DFT results

LaRhSiN [#129], (100) slab, 7.9 Å thick
functional: rMGGAC
density of electronic states g(E) within roughly 0.2 eV on either side of the Fermi level: 0.323 states/eV per atom

γ-Ni2SiO4, Mn_Ni defect, site fraction 1/8
functional: HSE06
ΔE_sub: -0.6 eV

gallium bismuth oxide GaBiO4 [#65], (010) slab, 10.1 Å thick
functional: SCAN
EA: 7.5 eV

TiNb3B4 [Pmm2], S substituting for B (site 4 of 4), 1 in 16
functional: r²SCAN+SOC
density of electronic states g(E) within roughly 0.4 eV on either side of the Fermi level: 0.234 states/eV per atom

NaOsOCl4 [C2/m], sheet, 1 layer
functional: rev-vdW-DF2
remark: doubtful
spin polarization ratio near the Fermi energy: -16.05 %
highest spin moment of any atom: 0.270 μ_B

Y5ScAl4 [P4/mmm], (110) surface, 7.5 Å film
functional: r2SCAN
nearest-neighbor distance averaged over all atoms: 3.090 Å
slab thickness d between the centres of the outermost atoms: 5.518 Å
closest atom–atom distance: 3.031 Å

V3Cr5 [Im-3m]
functional: r2SCAN
formation energy: 0.1 eV/atom

strontium osmium oxide SrOs2O6 [#162], (10-11) slab, 3.4 Å thick
functional: HISS+SOC
computed direct band gap: 0.638 eV

tungsten carbide W4C3 [#139], P_C defect (site 2 of 2), site fraction 1/15
functional: HSE06
density of electronic states g(E) within roughly 0.4 eV on either side of the Fermi level: 0.333 states/eV per atom

L12 Ni3Al, Mg_Ni defect, site fraction 1/24
functional: PBEsol
ΔE_sub: 0.6 eV

indium tin sulfide In2SnS [#122]
functional: r²SCAN+D3(BJ)-ATM
average volume per atom: 31 Å^3/atom

Ti3VC2N2 [#8]
functional: HSE06
computed band gap: 0.0 eV